Simulation summary

Q: What does CHGNet 0.3.0 (machine-learned potential) give for alpha-Pt2Si (ε_[001] = +1.5%, uniaxial) (remark: doubtful)?
A: The energy relative to the unstrained cell is 0.603 meV/atom and the uniaxial stress, positive in tension is 0.897 GPa.

Task: estimate the PET-OMAD-S (machine-learned potential) result for orthorhombic In4Se3 (Pnnm, #58) (+3.6% equibiaxial strain in (001)).
Answer: energy relative to the unstrained cell 10.22 meV/atom and mean in-plane stress, positive in tension 1.609 GPa

Q: What does GFN1-xTB (tight binding) give for cubic ordered Sn0.5Ge0.5 (F-43m, #216) (ε_[111] = +0.5%, uniaxial)?
A: The energy relative to the unstrained cell is 0.151 meV/atom and the uniaxial stress, positive in tension is 0.341 GPa.

Task: estimate the PBEsol result for trigonal MoW2O9 (P-3m1, #164) (+1.2% equibiaxial strain in (11-20)).
Answer: energy relative to the unstrained cell 4.285 meV/atom and mean in-plane stress, positive in tension 4.563 GPa

Task: estimate the PBE result for orthorhombic Zr2CeCaO7 (Imma, #74) (ε_biax = +3% in the (100) plane, all other strains zero) (remark: doubtful).
Answer: energy relative to the unstrained cell 23.33 meV/atom

Task: estimate the PET-MAD-S 1.6 (machine-learned potential) result for monoclinic Mo3Ta2ZrC6 (P2/m, #10) (+2.4% equibiaxial strain in (001)).
Answer: energy relative to the unstrained cell 14.94 meV/atom and mean in-plane stress, positive in tension 9.501 GPa

Task: estimate the PET-OMat-S+D3(BJ) (machine-learned potential) result for rhombohedral ordered AlAs0.25Sb0.75 (R3m, #160) (ε_biax = +3% in the (0001) plane, all other strains zero).
Answer: energy relative to the unstrained cell 19.99 meV/atom and mean in-plane stress, positive in tension 3.627 GPa

Q: What does SevenNet-0+D3(BJ) (machine-learned potential) give for tetragonal ordered Hf0.5Zr0.5O2 (P-4m2, #115) (+2.25% [110]/[001] shear strain)?
A: The energy relative to the unstrained cell is 0.229 meV/atom and the shear stress is 0.330 GPa.

Task: estimate the MACE-MPA-0 (machine-learned potential) result for tetragonal KHF2 (uniaxial ε_[100] = +1.5%, ε⊥ = 0).
Answer: energy relative to the unstrained cell 0.525 meV/atom and uniaxial stress, positive in tension 0.768 GPa

Q: What does PBEsol give for rhombohedral ordered CdSe0.5Te0.5 (R3m, #160) (ε_biax = +3% in the (0001) plane, all other strains zero)?
A: The energy relative to the unstrained cell is 15.96 meV/atom and the mean in-plane stress, positive in tension is 2.755 GPa.

Q: What does SevenNet-l3i5 (machine-learned potential) give for Hf2Ti2CN3 (R-3m) (+3% uniaxial strain along [0001])?
A: The energy relative to the unstrained cell is 9.957 meV/atom and the uniaxial stress, positive in tension is 9.769 GPa.

Q: What does PBE give for CuPt-ordered InGaSb2 (R3m) (-1.5% biaxial strain in the (0001) plane)?
A: The energy relative to the unstrained cell is 4.310 meV/atom and the mean in-plane stress, positive in tension is -1.383 GPa.

Q: What does PBE give for cubic SnZrBa2O6 (Fm-3m, #225) (uniaxial ε_[111] = +1.5%, ε⊥ = 0)?
A: The energy relative to the unstrained cell is 2.514 meV/atom and the uniaxial stress, positive in tension is 3.755 GPa.

Q: What does PBEsol give for rhombohedral WIn6O12 (R-3, #148) (ε_[1-100] = -0.5%, uniaxial)?
A: The energy relative to the unstrained cell is 0.166 meV/atom and the uniaxial stress, positive in tension is -0.746 GPa.

Task: estimate the MACE-MPA-0 (machine-learned potential) result for rhombohedral FeMn3Si4 (R3, #146) (+1.5% [1-100]/[0001] shear strain).
Answer: energy relative to the unstrained cell 0.999 meV/atom and shear stress 1.847 GPa

Task: estimate the MACE-MPA-0 (machine-learned potential) result for tetragonal ordered W0.75Mo0.25O3 (P4, #75) (-1.5% equibiaxial strain in (001)).
Answer: energy relative to the unstrained cell 3.252 meV/atom and mean in-plane stress, positive in tension -2.567 GPa

Task: estimate the PBE+D3(BJ)-ATM result for trigonal ordered Zr0.5Ti0.5SSe (P3m1, #156) (-3% equibiaxial strain in (0001)).
Answer: energy relative to the unstrained cell 16.14 meV/atom and mean in-plane stress, positive in tension -4.420 GPa

Task: estimate the MACE-MPA-0 (machine-learned potential) result for monoclinic ordered Sn0.75Ge0.25 (C2/c, #15) (ε_biax = -3.6% in the (001) plane, all other strains zero).
Answer: energy relative to the unstrained cell 25.76 meV/atom and mean in-plane stress, positive in tension -4.848 GPa

Q: What does PBE give for rhombohedral MgSrS2 (R-3m, #166) (ε_[11-20] = +2%, uniaxial)?
A: The energy relative to the unstrained cell is 1.971 meV/atom and the uniaxial stress, positive in tension is 1.436 GPa.

Task: estimate the MACE-MPA-0 (machine-learned potential) result for rhombohedral ordered Ba0.5Sr0.5TiO3 (R3m, #160) (-1.6% equibiaxial strain in (0001)).
Answer: energy relative to the unstrained cell 6.894 meV/atom and mean in-plane stress, positive in tension -5.520 GPa

Q: What does SevenNet-0 (machine-learned potential) give for zinc-blende InP (F-43m, #216) (-4.5% equibiaxial strain in (001))?
A: The energy relative to the unstrained cell is 33.42 meV/atom and the mean in-plane stress, positive in tension is -4.477 GPa.

Task: estimate the PET-OMat-S (machine-learned potential) result for Pb2FeTaO6 (P4/mmm) (+0.8% biaxial strain in the (001) plane) (remark: not the ground state).
Answer: energy relative to the unstrained cell 1.685 meV/atom and mean in-plane stress, positive in tension 2.497 GPa

Q: What does vdW-DF2 give for hexagonal TiPBr (P-6m2, #187) (+0.75% equibiaxial strain in (0001))?
A: The energy relative to the unstrained cell is 1.162 meV/atom and the mean in-plane stress, positive in tension is 0.937 GPa.

Task: estimate the PET-OMAD-S (machine-learned potential) result for tetragonal InTe (I4/mcm, #140) (ε_[110] = -0.75%, uniaxial).
Answer: energy relative to the unstrained cell 0.197 meV/atom and uniaxial stress, positive in tension -0.271 GPa